| compound | system | theory | result |
|---|---|---|---|
| an intermediate of the gas-phase protolysis Rh(CH2CHCH2)(CO)2 + HI → RhI(CO)2 + CH3CHCH2 | singlet, whose only reacting bonds are the old Rh-C and the new Rh-I | ωB97X-D3(BJ) | r_Rh–C (bond cleaved in the reaction) 2.18 Å; MBO of the Rh–C bond that breaks in the reaction 1.68; r_H–I (bond cleaved in the reaction) 2.91 Å; MBO of the H–I bond that breaks in the reaction 0.03; r_Rh–I (bond formed during the reaction) 2.64 Å; Mayer bond order of the Rh–I bond formed in the reaction 0.87 |
| the product complex of the gas-phase protolysis RhCp(CO)2 + HCl → RhCl(CO)2 + CpH | singlet | ωB97X-D3(BJ) | r_Rh–C (bond cleaved in the reaction) 2.31 Å; MBO of the Rh–C bond that breaks in the reaction 0.74; r_H–Cl (bond cleaved in the reaction) 4.99 Å; MBO of the H–Cl bond that breaks in the reaction 0.00; r_Rh–Cl (bond formed during the reaction) 2.32 Å; Mayer bond order of the Rh–Cl bond formed in the reaction 0.73 |